Within HSE06, vacancy-assisted diffusion of substitutional chlorine on oxygen sites in SnO₂ (tin dioxide) (space group #136) (rutile, singly positive) (remark: The lowest form has the vacancy as far from the guest as the definition allows, so they may repel, and be kept together only by the definition) is found to have a migration barrier along [0 0 1] of 3.65 eV and a highest transition-state energy among solute hops of 2.30 eV.
Within r²SCAN with HSE06 band edges, Sr vacancy in Sr2ZnO3 (space group Pnma) (site 4c at 0.22 0.25 0.95) is found to have an unpaired-electron count n_unp at a net charge of +2 of 0.00, an unpaired-electron count n_unp at a net charge of +1 of 1, an unpaired-electron count n_unp at a net charge of 0 of 0.00, an unpaired-electron count n_unp at a net charge of -1 of 1 and an unpaired-electron count n_unp at a net charge of -2 of 0.00.
Interstitial Pb in rock-salt PbTe (space group Fm-3m) (in the growth that favours it most) was studied in r²SCAN+rVV10 with HSE06 band edges (remark: further charges may be stable), where its defect formation energy at mid-gap equals 1.71 eV.
Co(H₂PO₂)Cl·H₂O (space group #61) was studied in r²SCAN+U+rVV10, where its geometric thickness of one layer (without vdW radii) equals 5.86 Å, its bulk layer spacing d equals 6.43 Å and its minimum interatomic separation between neighbouring layers equals 2.49 Å.
Within PBE0, an interstitial lithium atom adjacent to a substitutional boron impurity at the silicon site (Liᵢ–B_Si) in low quartz (silica) is found to have a binding energy of the complex for (B_Si-Liᵢ)⁺ formed from B_Si⁰ + Liᵢ⁺ (isolated defects minus complex) of 0.25 eV and a binding energy of the complex for (B_Si-Liᵢ)⁰ formed from B_Si⁻ + Liᵢ⁺ (isolated defects minus complex) of 1.46 eV.
Within r²SCAN with HSE06 band edges, S vacancy in CaY2S4 (space group Pnma) (site 4c at 0.03 0.25 0.88) (remark: further charges may be stable) is found to have an unpaired-electron count n_unp at a net charge of +2 of 0.00 and an unpaired-electron count n_unp at a net charge of +1 of 1.
Within r²SCAN+rVV10, the (011) surface of Sb2F7 (space group P21/m) (ending in half a plane of F over half a plane of F and F, from the bulk band edges) is found to have an ionisation energy of 8.70 eV.
Sn₇GeO₁₆ (space group #71) was studied in r²SCAN, where its E_hull equals 20 meV per atom, its atomisation energy per atom equals 4.85 eV/atom, its density equals 6.84 g/cm^3 and its formation energy E_f calculated with spin–orbit coupling (SOC) equals -1.836 eV/atom.